Calculated properties

addition reaction MoOCl3 + Si2H6 → Mo(SiH3O)(SiH3)Cl3 in the gas phase; r²SCAN-D4//ωB97X-D3(BJ) (remark: not checked against measurements); ΔH_rxn at 298 K -43.9 kJ/mol
gas-phase reaction Ir(Me-amd)(CO) + H2O → IrH(Me-amd)(OH)(CO), Me-amd: N,N'-dimethylacetamidinate; PBE0-D3(BJ)//ωB97X-D3(BJ) (remark: the same calculation in ωB97M-V missed its lab check on transition metals' reaction enthalpies); ΔH_rxn at 298 K -120.5 kJ/mol
gas-phase formation of VO(OOH)Cl2 and HCl from VOCl3 and H2O2 by protonolysis; CCSD(T)//ωB97X-D3(BJ) (remark: the same calculation in ωB97M-V missed its lab check on transition metals' reaction enthalpies); ΔH_rxn at 298 K -10.3 kJ/mol
the gas-phase ligand exchange InCl3 + Si(CH3)3(N(CH3)2) → In(N(CH3)2)Cl2 + SiCl(CH3)3; PW6B95-D3(BJ)//ωB97X-D3(BJ) (remark: not checked against measurements); ΔH_rxn at 298 K 30.9 kJ/mol
gas-phase ligand-exchange reaction RhCl(CO)2 + BBr3 → RhBr(CO)2 + BBr2Cl; r²SCAN-D4//ωB97X-D3(BJ) (remark: not checked against measurements); ΔH_rxn at 298 K -27.9 kJ/mol
gas-phase formation of Al(CH3CH2O)F2 and HF from AlF3 and CH3CH2OH by protonolysis; r²SCAN-D4//ωB97X-D3(BJ); ΔH_rxn at 298 K 41.2 kJ/mol
gas-phase formation of W(CH3S)F5 and HF from WF6 and CH3SH by protonolysis; PBE0-D3(BJ)//ωB97X-D3(BJ) (remark: the same calculation in ωB97M-V missed its lab check on transition metals' reaction enthalpies); ΔH_rxn at 298 K 55.2 kJ/mol
Ti(CH3)Cl3 + SiH3 → Ti(CH3)Cl2 + SiH3Cl (abstraction, gas phase); ωB97M-V//ωB97X-D3(BJ) (remark: this method missed its lab check on transition metals' reaction enthalpies); ΔH_rxn at 298 K -73.2 kJ/mol; reaction free energy ΔG at 100 °C and 1 bar -81.4 kJ/mol; reaction free energy ΔG at 200 °C and 1 bar -82.8 kJ/mol; reaction free energy ΔG at 300 °C and 1 bar -84.1 kJ/mol; reaction free energy ΔG at 400 °C and 1 bar -85.2 kJ/mol